| crystal | system | theory | remark | result |
|---|---|---|---|---|
| the reaction Ni(PF3)4* → Ni(PF3)3* + PF3* on Ni/Si-terminated NiSi(010) (axes b < a < c) | - | harmonic transition-state theory on optB88-vdW//rev-vdW-DF2 | the same calculation in rev-vdW-DF2 missed its lab check on barriers; the surface itself rearranges; only an estimate, as no saddle converged | log10 of the forward rate constant in s⁻¹ (200 °C) -2.4; log10 of the forward rate constant in s⁻¹ (300 °C) 0.2; log10 of the forward rate constant in s⁻¹ (400 °C) 2.0; log10 of the backward rate constant in s⁻¹ (300 °C, per site at unit coverages) -11.8; log10 of the reaction probability per collision from the gas (300 °C) -12.2 |
| the reaction NiCp(NO)* → Ni(Cp)* + NO* on Al/Ni-terminated NiAl(110) precovered with 10.7 H per nm² | 0.94 nm² cell | harmonic transition-state theory on RPBE//rev-vdW-DF2 | the layer rearranges into a higher form than its reference, and a lower one may exist; the barrier may be too high, as the path starts above the reactants' lowest state; may be too fast, as any rise to the separated fragments isn't counted | log10 of the forward rate constant in s⁻¹ (200 °C) 2.4; log10 of the forward rate constant in s⁻¹ (300 °C) 4.3; log10 of the forward rate constant in s⁻¹ (400 °C) 5.6 |
| reaction SiH4* → SiH3* + H* on Si-terminated IrSi(011) (axes b < a < c) precovered with 2.5 CH2CHCH2 per nm² | 1.57 nm² surface supercell | harmonic transition-state theory on optB88-vdW//rev-vdW-DF2 | the same calculation in rev-vdW-DF2 missed its lab check on clean surfaces' barriers | log10 of the forward rate constant in s⁻¹ (200 °C) 9.2; log10 of the forward rate constant in s⁻¹ (300 °C) 9.4; log10 of the forward rate constant in s⁻¹ (400 °C) 9.6; log10 of the backward rate constant in s⁻¹ (300 °C, per site at unit coverages) -3.3 |
| reaction Rh(EtCp)(chd)* + O* → Rh(cyclo[C(CHCH3)CHCHCHCH])(chd)* + OH* on Rh(211) precovered with 7.9 O per nm² | 1.78 nm² cell, chd: 1,3-cyclohexadiene | harmonic transition-state theory on RPBE//rev-vdW-DF2 | the layer rearranges into a higher form than its reference, and a lower one may exist; an adsorbate's ring lies on the surface, and has nearly left its metal; may be too fast, as any rise to the separated fragments isn't counted | log10 of the forward rate constant in s⁻¹ (200 °C, per site at unit coverages) 3.8; log10 of the forward rate constant in s⁻¹ (300 °C, per site at unit coverages) 5.5; log10 of the forward rate constant in s⁻¹ (400 °C, per site at unit coverages) 6.7 |
| the reaction SiClF* → SiCl* + F* on Co/Si-terminated CoSi2(110) | - | harmonic transition-state theory on r2SCAN+rVV10//rev-vdW-DF2 | the same calculation in rev-vdW-DF2 missed its lab check on barriers | log10 of the forward rate constant in s⁻¹ (200 °C) 4.8; log10 of the forward rate constant in s⁻¹ (300 °C) 6.2; log10 of the forward rate constant in s⁻¹ (400 °C) 7.1; log10 of the backward rate constant in s⁻¹ (300 °C, per site at unit coverages) 2.8 |
| the reaction SiClI* → SiCl* + I* on Si-terminated HfSi(210) (axes b < c < a) | - | harmonic transition-state theory on optB88-vdW//rev-vdW-DF2 | the same calculation in rev-vdW-DF2 missed its lab check on barriers | log10 of the forward rate constant in s⁻¹ (200 °C) 11.6; log10 of the forward rate constant in s⁻¹ (300 °C) 11.8; log10 of the forward rate constant in s⁻¹ (400 °C) 11.9; log10 of the backward rate constant in s⁻¹ (300 °C, per site at unit coverages) 10.4 |
| reaction Ti(N(CH3)2)2Cl2* → Ti(N(CH3)2)Cl2* + N(CH3)2* on Al-terminated γ-TiAl(110) precovered with 7.3 Cl per nm² | 1.37 nm² surface supercell | harmonic transition-state theory on optB88-vdW//rev-vdW-DF2 | the same calculation in rev-vdW-DF2 missed its lab check on clean surfaces' barriers; the surface itself rearranges; the layer rearranges into a lower form than its reference; the layer has a lower arrangement that the search missed; counts from the reactant's rearranged layer; the top may be too high, as its layer is in a higher form than the reactant's; the search may have missed a lower arrangement of the layer; may include a further rebuilding of the surface; the layer is metastable; may be too fast, as any rise to the separated fragments isn't counted | log10 of the forward rate constant in s⁻¹ (200 °C) -1.3; log10 of the forward rate constant in s⁻¹ (300 °C) 0.5; log10 of the forward rate constant in s⁻¹ (400 °C) 1.8 |
| surface reaction of acac ligands with adsorbed H$_2$O$_2$ to adsorbed Hacac and OOH on Ni(111) | Hacac: acetylacetone (enol), acac: acetylacetonate | harmonic transition-state theory on rev-vdW-DF2 | this method missed its lab check on barriers; only an estimate, as no saddle converged; a reactant or product has no intact minimum | log10 of the forward rate constant in s⁻¹ (200 °C, per site at unit coverages) 8.2; log10 of the forward rate constant in s⁻¹ (300 °C, per site at unit coverages) 8.8; log10 of the forward rate constant in s⁻¹ (400 °C, per site at unit coverages) 9.1 |
| reaction Ru(Me-amd)2(CO)2* + O* → Ru(CH3NC(CH3)NCH2)(Me-amd)(CO)2* + OH* on Ru(0001) | Me-amd: N,N'-dimethylacetamidinate | harmonic transition-state theory on RPBE//rev-vdW-DF2 | the barrier may be far too high, as the path may not begin at the reactant's lowest pose | log10 of the forward rate constant in s⁻¹ (200 °C, per site at unit coverages) -0.6; log10 of the forward rate constant in s⁻¹ (300 °C, per site at unit coverages) 1.8; log10 of the forward rate constant in s⁻¹ (400 °C, per site at unit coverages) 3.5; log10 of the backward rate constant in s⁻¹ (300 °C, per site at unit coverages) 3.6 |
| reaction Hf(CH3O)(MeCp)2(NH)* → Hf(CH3O)(MeCp)2N* + H* on Hf/N-terminated HfN(100) | - | harmonic transition-state theory on optB88-vdW//rev-vdW-DF2 | the same calculation in rev-vdW-DF2 missed its lab check on barriers | log10 of the forward rate constant in s⁻¹ (200 °C) -1.7; log10 of the forward rate constant in s⁻¹ (300 °C) 0.7; log10 of the forward rate constant in s⁻¹ (400 °C) 2.5; log10 of the backward rate constant in s⁻¹ (300 °C, per site at unit coverages) -1.9 |
| reaction Mo(CH$_3$NCH$_2$)* → Mo* + CH$_3$NCH$_2$* on Si-terminated Mo$_3$Si(110) precovered with 17.7 Si per nm² | 1.35 nm² surface supercell | harmonic transition-state theory on RPBE//rev-vdW-DF2 | the surface itself rearranges; the barrier may be too high, as the path starts above the reactants' lowest state; the search may have missed a lower arrangement of the layer; only an estimate, as no saddle converged | log10 of the forward rate constant in s⁻¹ (200 °C) -1.2; log10 of the forward rate constant in s⁻¹ (300 °C) 1.5; log10 of the forward rate constant in s⁻¹ (400 °C) 3.3 |
| reaction Me-amd* → CH3NC(CH3)NCH2* + H* on Al/Cu-terminated η2-CuAl(001) (axes b < c < a) | Me-amd: N,N'-dimethylacetamidinate | harmonic transition-state theory on optB88-vdW//rev-vdW-DF2 | the same calculation in rev-vdW-DF2 missed its lab check on barriers | log10 of the forward rate constant in s⁻¹ (200 °C) -4.2; log10 of the forward rate constant in s⁻¹ (300 °C) -1.2; log10 of the forward rate constant in s⁻¹ (400 °C) 0.8; log10 of the backward rate constant in s⁻¹ (300 °C, per site at unit coverages) -1.3 |
| reaction Cu(Cp)* → Cu* + (Cp)* on Al/Cu-terminated θ-CuAl2(101) | - | harmonic transition-state theory on optB88-vdW//rev-vdW-DF2 | the same calculation in rev-vdW-DF2 missed its lab check on barriers; the saddle has no imaginary mode on a rigid slab; the surface itself rearranges | log10 of the forward rate constant in s⁻¹ (200 °C) 10.8; log10 of the forward rate constant in s⁻¹ (300 °C) 11.2; log10 of the forward rate constant in s⁻¹ (400 °C) 11.5; log10 of the backward rate constant in s⁻¹ (300 °C, per site at unit coverages) 11.6 |
| the reaction MoHCp(CO)3* + O* → MoH(CO)3* + cyclo[CH(O)CHCHCHCH]* on Mo(110) precovered with 11.4 O per nm² | 1.75 nm² cell | harmonic transition-state theory on rev-vdW-DF2 | this method missed its lab check on clean surfaces' barriers; a bond is so stretched that an adsorbate may be little more than its pieces; it may split as it lands; the layer rearranges into a lower form than its reference; the layer has a lower arrangement that the search missed; the barrier may be far too high, as the path may not begin at the reactant's lowest pose; only an estimate, as no saddle converged; may be too fast, as any rise to the separated fragments isn't counted | log10 of the forward rate constant in s⁻¹ (200 °C, per site at unit coverages) -23.5; log10 of the forward rate constant in s⁻¹ (300 °C, per site at unit coverages) -16.8; log10 of the forward rate constant in s⁻¹ (400 °C, per site at unit coverages) -12.1 |
| decomposition of surface-bound CH$_3$C to surface-bound CH$_2$C and hydrogen adatom on Ir(100) | - | harmonic transition-state theory on RPBE//rev-vdW-DF2 | - | log10 of the forward rate constant in s⁻¹ (200 °C) 3.7; log10 of the forward rate constant in s⁻¹ (300 °C) 5.2; log10 of the forward rate constant in s⁻¹ (400 °C) 6.2; log10 of the backward rate constant in s⁻¹ (300 °C, per site at unit coverages) 7.0 |
| dissociation of adsorbed CpH into adsorbed Cp and H on Pt(111) | - | harmonic transition-state theory on RPBE//rev-vdW-DF2 | - | log10 of the forward rate constant in s⁻¹ (200 °C) 5.7; log10 of the forward rate constant in s⁻¹ (300 °C) 7.1; log10 of the forward rate constant in s⁻¹ (400 °C) 8.1; log10 of the backward rate constant in s⁻¹ (300 °C, per site at unit coverages) 5.5; log10 of the reaction probability per collision from the gas (300 °C) -4.5 |
| reaction C2H2* → 2 CH* on Si-terminated ZrSi2(021) (axes c < a < b) | - | harmonic transition-state theory on r2SCAN+rVV10//rev-vdW-DF2 | the same calculation in rev-vdW-DF2 missed its lab check on barriers | log10 of the forward rate constant in s⁻¹ (200 °C) -0.3; log10 of the forward rate constant in s⁻¹ (300 °C) 2.1; log10 of the forward rate constant in s⁻¹ (400 °C) 3.8; log10 of the backward rate constant in s⁻¹ (300 °C, per site at unit coverages) -5.0; log10 of the reaction probability per collision from the gas (300 °C) 0.0 |
| the reaction AlH(CH3)2* → AlH(CH3)* + CH3* on Al/Ir-terminated IrAl(110) precovered with 7.8 Cl per nm² | 1.02 nm² cell | harmonic transition-state theory on r2SCAN+rVV10//rev-vdW-DF2 | the same calculation in rev-vdW-DF2 missed its lab check on clean surfaces' barriers; an adsorbed state may be short-lived; it may split as it lands; the saddle has no imaginary mode on a rigid slab; the surface itself rearranges; the layer rearranges into a higher form than its reference, and a lower one may exist; the barrier may be too low, as DFT didn't follow the whole path | log10 of the forward rate constant in s⁻¹ (200 °C) 7.6; log10 of the forward rate constant in s⁻¹ (300 °C) 8.4; log10 of the forward rate constant in s⁻¹ (400 °C) 8.9 |
| reaction TiCpCl3* → Ti(cyclo[CCHCHCHCH])Cl3* + H* on Si/Ti-terminated C54-TiSi2(131) (axes a < b < c) | - | harmonic transition-state theory on r2SCAN+rVV10//rev-vdW-DF2 | the same calculation in rev-vdW-DF2 missed its lab check on barriers; the barrier may be too low, as DFT didn't follow the whole path; a much lower path may exist; it probably has a faster way to split | log10 of the forward rate constant in s⁻¹ (200 °C) -4.4; log10 of the forward rate constant in s⁻¹ (300 °C) -1.5; log10 of the forward rate constant in s⁻¹ (400 °C) 0.5; log10 of the reaction probability per collision from the gas (300 °C) 0.0 |
| RhCl3* dissociation to RhCl2* and Cl* on the Al/Rh-terminated RhAl(110) surface with 15.8 preadsorbed Rh atoms per nm² | 1.01 nm² cell | harmonic transition-state theory on optB88-vdW//rev-vdW-DF2 | the same calculation in rev-vdW-DF2 missed its lab check on clean surfaces' barriers; the surface itself rearranges; it may split as it lands; may be too fast, as any rise to the separated fragments isn't counted | log10 of the forward rate constant in s⁻¹ (200 °C) 10.9; log10 of the forward rate constant in s⁻¹ (300 °C) 11.2; log10 of the forward rate constant in s⁻¹ (400 °C) 11.5 |
| reaction HBr* → Br* + H* on Si-terminated tetragonal MoSi$_2$(112) precovered with 6.5 Br per nm² | 1.24 nm² surface supercell | harmonic transition-state theory on r2SCAN+rVV10//rev-vdW-DF2 | the same calculation in rev-vdW-DF2 missed its lab check on clean surfaces' barriers; the surface itself rearranges; the layer has a lower arrangement that the search missed | log10 of the forward rate constant in s⁻¹ (200 °C) 9.7; log10 of the forward rate constant in s⁻¹ (300 °C) 10.1; log10 of the forward rate constant in s⁻¹ (400 °C) 10.3 |
| reaction Al(C2H5)2(acac)* → Al(C2H5)(acac)* + C2H5* on Al/Ru-terminated RuAl(110) | acac: acetylacetonate | harmonic transition-state theory on RPBE//rev-vdW-DF2 | the reactant is unbound in this method, so this means little | log10 of the forward rate constant in s⁻¹ (200 °C) 12.0; log10 of the forward rate constant in s⁻¹ (300 °C) 12.1; log10 of the forward rate constant in s⁻¹ (400 °C) 12.2 |
| surface step Al(CH$_3$)$_2$ClI* → Al(CH$_3$)ClI* + CH$_3$* on Al-terminated ZrAl$_3$(110) with the D0₂₃ structure | - | harmonic transition-state theory on r2SCAN+rVV10//rev-vdW-DF2 | the same calculation in rev-vdW-DF2 missed its lab check on barriers | log10 of the forward rate constant in s⁻¹ (200 °C) 1.0; log10 of the forward rate constant in s⁻¹ (300 °C) 3.1; log10 of the forward rate constant in s⁻¹ (400 °C) 4.5; log10 of the backward rate constant in s⁻¹ (300 °C, per site at unit coverages) -1.1 |
| the reaction cyclo[CCCHCHCH]* → cyclo[CCCCHCH]* + H* on Si/Ti-terminated Ti5Si3(0001) | - | harmonic transition-state theory on rev-vdW-DF2 | this method missed its lab check on barriers; the program warned about an electronic state | log10 of the forward rate constant in s⁻¹ (200 °C) 0.8; log10 of the forward rate constant in s⁻¹ (300 °C) 2.9; log10 of the forward rate constant in s⁻¹ (400 °C) 4.4; log10 of the backward rate constant in s⁻¹ (300 °C, per site at unit coverages) -6.4 |
| the reaction AlH2Br* → AlH2* + Br* on W(110) | - | harmonic transition-state theory on rev-vdW-DF2 | this method missed its lab check on barriers | log10 of the forward rate constant in s⁻¹ (200 °C) 8.9; log10 of the forward rate constant in s⁻¹ (300 °C) 9.6; log10 of the forward rate constant in s⁻¹ (400 °C) 10.1; log10 of the backward rate constant in s⁻¹ (300 °C, per site at unit coverages) 7.9; log10 of the reaction probability per collision from the gas (300 °C) 0.0 |